Calculations on RuO4 adsorbed on a full inhibitor layer of 2,2,6,6-tetramethyl-3,5-heptanedione (enol) (bound by Hthd + OH* → C11H19O2* + H2O; 1.4 per nm²), less one molecule per cell, on amorphous SiO2 with 4.1 OH per nm² (1.45 nm² cell, gas at 10 Pa) with transition-state theory on HSE06-D3(BJ)//r²SCAN+rVV10 (remark: not checked against measurements; one patch of a glass that a learned potential made; the slab has a lower form; with estimated vibrations) yield a log10 of the equilibrium fractional coverage by the intact molecule, ignoring reactions (250 °C) of -6.5.

Calculations on tricarbonyl(trimethylenemethane)ruthenium adsorbed on a full inhibitor layer of pyridine (bound by pyridine → C5H4N* + ½ H2; 4.7 per nm²) on clean (110) facet of W (lateral cell area 1.48 nm², under 10 Pa of gas) with transition-state theory on r²SCAN+rVV10 (remark: not checked against measurements; with estimated vibrations) yield a log10 of the equilibrium fractional coverage by the intact molecule, ignoring reactions (250 °C) of -9.7.

Calculations on MoO2Cl2 adsorbed on a full inhibitor layer of butylamine (bound by BuNH2 → C4H11N*; 1.7 per nm²), less one molecule per cell, on a-Si$_{3}$N$_{4}$ with 4.3 NH$_{2}$/nm² and 4.3 NH/nm² (lateral cell area 1.16 nm², under 10 Pa of gas) with transition-state theory on rev-vdW-DF2//r²SCAN+rVV10 (remark: not checked against measurements; one patch of a glass that a learned potential made; the slab has a lower form; with estimated vibrations) yield a log10 of the equilibrium fractional coverage by the intact molecule, ignoring reactions (400 °C) of -3.1.

With transition-state theory on r²SCAN+rVV10, we obtain for tricarbonyl(trimethylenemethane)ruthenium adsorbed on a full inhibitor layer of CF3COOH (bound by CF3COOH → C2O2F3* + ½ H2; 6.1 per nm²), less one molecule per cell, on clean (111) facet of Cu (lateral cell area 1.48 nm², under 10 Pa of gas) (remark: not checked against measurements; with estimated vibrations) a log10 of the equilibrium fractional coverage by the intact molecule, ignoring reactions (250 °C) of -8.1.

Calculations on isopropoxodimethylaluminium adsorbed on a-Al$_{2}$O$_{3}$ slab with 7.2 surface OH per nm² (lateral cell area 1.11 nm², under 10 Pa of gas) with transition-state theory on HSE06-D3(BJ)//r²SCAN+rVV10 (remark: not checked against measurements; includes a surface proton's move; one patch of a glass that a learned potential made; the slab has a lower form) yield a log10 of the equilibrium fractional coverage by the intact molecule, ignoring reactions (250 °C) of 0.0.

Calculations on MoCl5 adsorbed on a full inhibitor layer of 3-hexyne (bound by hexyne → C6H9* + ½ H2; 3.3 per nm²), less one molecule per cell, on bare Mo(110) (1.54 nm² cell, gas at 10 Pa) with transition-state theory on rev-vdW-DF2//r²SCAN+rVV10 (remark: not checked against measurements; with estimated vibrations) yield a log10 of the equilibrium fractional coverage by the intact molecule, ignoring reactions (400 °C) of 0.0.

Calculations on (cyclopentadienyl)tris(dimethylamido)hafnium adsorbed on a full inhibitor layer of butanal (bound by butanal → C4H7O* + ½ H2; 3.8 per nm²), less one molecule per cell, on clean (0001) facet of Ru (lateral cell area 1.57 nm², under 10 Pa of gas) with transition-state theory on r²SCAN+rVV10 (remark: not checked against measurements; the inhibitors move aside, over an unknown barrier; with estimated vibrations) yield a log10 of the equilibrium fractional coverage by the intact molecule, ignoring reactions (250 °C) of -6.9.